compound, space group, case, theory, remark, result
gaseous CrO2(HCOO)Cl, -, -, ωB97X-D3(BJ), -, dipole moment μ 1.85 D
gas-phase EI fragmentation pathway GeH3(OH) + e⁻ → GeH2(OH) + H⁺ + 2e⁻, -, -, PBE0-D3(BJ)//ωB97X-D3(BJ), not checked against measurements, 0 K thermochemical threshold energy 17.01 eV
the gas-phase ion-pair formation e⁻ + GaCl3(NMe3) → GaCl2(NMe3)⁺ + Cl⁻ + e⁻, -, -, r2SCAN-D4//ωB97X-D3(BJ), not checked against measurements, 0 K thermochemical threshold energy 7.31 eV
Al atom dissolved interstitially in amorphous Pd80Si20, -, "atom relaxed after insertion at the largest voids, unweighted mean over sites", RPBE on r2SCAN geometries, the same calculation in r2SCAN missed its lab check; a learned potential made the glass; other atoms move most in some hops; single hops understate the barrier to diffusion, Em of the easiest single hop 0.55 eV
gas-phase reaction Pt(MeCp)Me3 + H2 → PtHMe3 + MeCpH, -, -, transition-state theory on r2SCAN-D4//PBE0-D3(BJ), "not checked against measurements; the saddle lies below the separated products; a species has a lower, rearranged form; oxidative addition wasn't searched", "lg(k′/s⁻¹) at 200 °C and 100 Pa coreactant partial pressure, pseudo-first-order -10.9; lg(k′/s⁻¹) at 300 °C and 100 Pa coreactant partial pressure, pseudo-first-order -8.3; lg(k′/s⁻¹) at 400 °C and 100 Pa coreactant partial pressure, pseudo-first-order -6.5"
amorphous In-Ga-Zn oxide (In:Ga:Zn = 5:1:6), -, "Zn atom (bonded to 4 O; 3.90 Å from the defect) at interstitial H (charge -1; as H on metal; nearest metals Zn at 1.7 Å, In at 2.0 Å, In at 2.8 Å, In at 3.0 Å and Zn at 3.1 Å)", HSE06 on r2SCAN geometries, such values missed their lab check; a learned potential made the glass; usually not the lowest form at this charge, ⁶⁷Zn C_Q 9.7 MHz
gas-phase reaction Pt(CH3)3Cp → Pt(cyclo[CCHCHCHCH])(CH3)2 + CH4, -, -, optB88-vdW//PBE0-D3(BJ), not checked against measurements, reaction enthalpy ΔrH at T = 298 K 122.2 kJ mol⁻¹
pre-reaction complex of the gas-phase reaction MoO2Br2 + SiH(NH2)3 → MoH(O)2Br + SiBr(NH2)3, -, singlet; second reactant: a molecular model of a hydride on nitride; surface modeled: silicon nitride, PBE0-D3(BJ)//ωB97X-D3(BJ), not checked against measurements, "H_rel (298 K, separated reactants as zero) -66.9 kJ mol⁻¹"
Ta2N (tantalum heminitride), P-31m, "tungsten impurity atoms dissolved, chemical potentials bounded by the elemental phases or spontaneous vacancy formation, competing compounds not considered", r2SCAN, this method missed its lab check, "equilibrium Ea for Ta-vacancy-assisted diffusion from the ground-state site, Ta-rich 6.03 eV; equilibrium activation energy Q for diffusion via Ta vacancies in the N-rich limit, measured from its lowest-energy site 4.49 eV"
CrB-type niobium monoboride, -, "(010) surface orientation, [001] transport direction, no grain boundaries, purely diffuse surface scattering", r2SCAN + a Boltzmann size-effect model, not checked against measurements; its bulk resistivity comes from a calculation that missed its lab check, "295 K resistivity of a square nanowire, 5 nm × 5 nm cross-section 33.6 uOhm cm; 295 K resistivity of a square nanowire, 10 nm × 10 nm cross-section 21.0 uOhm cm; 295 K resistivity of a square nanowire, 20 nm × 20 nm cross-section 14.5 uOhm cm"
gaseous MnCl(CO)5, -, name: pentacarbonylchloromanganese, ωB97M-V//ωB97X-D3(BJ), -, r.m.s. radius of the attached electron's orbital in the geometry-optimised anion 2.0 Å
clean W(110) surface, -, "surface W atom (bonded to 10 W, and to O and C of the adsorbate; level with the adsorbate-free surface's top heavy atom; one of 2 alike) beside reacted tricarbonyl(2,3-dimethylbutadiene)ruthenium (split into C8H10O2Ru (on W) and CO (on W)), areal coverage of 0.88 per square nanometer", PBEsol ΔSCF on r2SCAN+rVV10 geometries, "its lab check passed, but had no case like this; other products may be lower", W 4f7/2 core-electron binding energy (CEBE) from EF on a scale anchored to one measured line 31.52 eV; ΔEB(W 4f7/2) relative to the substrate line 0.13 eV
"aqueous cleavage of the In-O bond of In(OH)2(H2O)-OZn(OH)(H2O)2 (a cluster model of an oxide of In, Ga, Zn or Sn, such as IGZO or ITO) by acid hydrolysis with H3O⁺", -, "3 more waters included explicitly, 1 mol dm⁻³ etchant, proceeds by hydrolysis", r2SCAN-D4/SMD//B3LYP-D4, "this method missed its lab check; the metal has fewer neighbors than in many solids, so may react far more easily than its film; the metal may hold too few waters; ωB97M-V's barriers on metals are below measured ones; forms with a further bridge, which can be much lower, were left out", "effective activation Gibbs energy at 25 °C (maximum rise above the lowest preceding minimum, reactants included) 45.5 kJ mol⁻¹; lg(k/s⁻¹) per bond from Eyring theory at 25 °C and c(etchant) = 1 mol/L 4.8"
"fluorinated rutile SnO2(110), with 9.3 F per nm²", -, "ligand transfer F* + AlCl(CH3)2 → CH3* + AlFCl(CH3), which hands CH3 to a top Sn atom (originally bonded to 5 O and 1 F), 1.29 nm² cell", r2SCAN+rVV10, other bonds change too; sensitive to the slab's thickness, qTS(Sn) of the reacting atom (Bader) 2.46 e; qTS(F) of the reacting atom (Bader) -0.87 e; qTS(Al) of the reacting atom (Bader) 2.43 e; qTS(C) of the reacting atom (Bader) -0.62 e
amorphous InGaZnO4 (cooled at 3 K/ps), -, "In atom (with a share of the trapped electrons; neighbours O at 2.06, 2.12, 2.46 and 2.51 Å; nearest metal In at 2.96 Å; 1.78 Å from the defect) at an O vacancy (charge 0; the missing O was bonded to 2 In and 1 Zn; nearest metals In at 1.8 Å, In at 1.9 Å, Zn at 2.0 Å, Ga at 3.0 Å and Zn at 3.4 Å)", LAK on r2SCAN geometries, "such values missed their lab check, which had only other elements; a learned potential made the glass; the sign means little, as η is near 1", C_Q(¹¹⁵In) 338 MHz; quadrupolar asymmetry 0.99
cubic scandium(III) oxide, Ia-3, "V_Sc–V_O center, charge -1, on the Sc site with 6 O at 2.08 to 2.16 Å, atom: O with 3 Sc at 1.97 to 2.04 Å, 2.4 Å from the defect", PBEsol ΔSCF on r2SCAN geometries, such values missed their lab check, O 1s core-electron binding energy shift (ΔCEBE) relative to the pristine lattice -0.98 eV